Simulation summary

| compound | symmetry | method | field gradient Vzz (Li) [×10²¹ V/m²] | field gradient's asymmetry (Li) | quadrupole coupling size (Li) [MHz] | highest NQR line (Li) [MHz] | field gradient Vzz (F) [×10²¹ V/m²] | field gradient's asymmetry (F) |
|---|---|---|---|---|---|---|---|---|
| tetragonal LiCeF4 | I4_1/a | r2SCAN+U | 0.095 | 0.00 | 0.092 | 0.046 | -2.57 | 0.09 |